Calculated properties

the study of doping limits (r2SCAN, against HSE06's band edges) run on TlCuPS3 (P21/c) finished: E_CBM − E_pin for n-type doping = 1.51 eV
the study of doping limits (r2SCAN+rVV10, against HSE06's band edges) run on AgIn3P2Te2 (P-4m2, tetragonal) finished: E_CBM − E_pin for n-type doping = 0.15 eV
the study of doping limits (r2SCAN+rVV10, against HSE06's band edges) run on tungsten sulfoselenide (P-3m1, trigonal) finished: E_CBM − E_pin for n-type doping = -1.00 eV
the study of doping limits (r2SCAN+rVV10, against HSE06's band edges) run on Ba2SiTe4 (P2_1/m, monoclinic) finished: E_CBM − E_pin for n-type doping = 0.62 eV
the study of doping limits (r2SCAN+rVV10, against HSE06's band edges) run on thallium indium disulfide-III finished: E_CBM − E_pin for n-type doping = -0.52 eV, VBM-referenced Fermi energy at the hole-doping limit = -0.35 eV
the study of doping limits (r2SCAN+rVV10, against HSE06's band edges) run on Ag2CdSnSeS3 (Cm, monoclinic) finished: E_CBM − E_pin for n-type doping = 0.085 eV, VBM-referenced Fermi energy at the hole-doping limit = 0.37 eV
the study of doping limits (r2SCAN, against HSE06's band edges) run on InAlTe3 (Cc, monoclinic) finished: E_CBM − E_pin for n-type doping = 0.07 eV
the study of doping limits (r2SCAN, against HSE06's band edges) run on lead metatantalate (Pnma, orthorhombic) finished: E_CBM − E_pin for n-type doping = 0.70 eV, VBM-referenced Fermi energy at the hole-doping limit = 0.98 eV
the study of doping limits (r2SCAN, against HSE06's band edges) run on Sr2La2MgTi3O12 (P1, triclinic) finished: E_CBM − E_pin for n-type doping = 0.54 eV, VBM-referenced Fermi energy at the hole-doping limit = 1.99 eV
the study of doping limits (r2SCAN, against HSE06's band edges) run on Ti2SnO6 (Pnnm, orthorhombic) finished: E_CBM − E_pin for n-type doping = 0.03 eV
the study of doping limits (r2SCAN+rVV10, against HSE06's band edges) run on wurtzite-stannite copper cadmium germanium sulfide finished: E_CBM − E_pin for n-type doping = 0.68 eV, VBM-referenced Fermi energy at the hole-doping limit = 0.13 eV
the study of doping limits (r2SCAN+rVV10, against HSE06's band edges) run on montroydite (mercury(II) oxide) (Pnma, orthorhombic) finished: E_CBM − E_pin for n-type doping = -0.45 eV, VBM-referenced Fermi energy at the hole-doping limit = 0.40 eV, min(n-type doping limit below CBM, p-type doping limit above VBM) = -0.45 eV
the study of doping limits (r2SCAN, against HSE06's band edges) run on K2NiF4-type rubidium tetrafluorozincate finished: E_CBM − E_pin for n-type doping = 0.99 eV
the study of doping limits (r2SCAN+rVV10, against HSE06's band edges) run on YAgTe2 (P-42_1m, tetragonal) finished: E_CBM − E_pin for n-type doping = 0.572 eV, VBM-referenced Fermi energy at the hole-doping limit = -0.11 eV
the study of doping limits (r2SCAN+rVV10, against HSE06's band edges) run on double perovskite NaLaMgTeO6 finished: E_CBM − E_pin for n-type doping = 1.30 eV, VBM-referenced Fermi energy at the hole-doping limit = 2.03 eV
the study of doping limits (r2SCAN, against HSE06's band edges) run on ordered Mg0.75Zn0.25S (P-43m, cubic) finished: E_CBM − E_pin for n-type doping = 0.00 eV, VBM-referenced Fermi energy at the hole-doping limit = 0.40 eV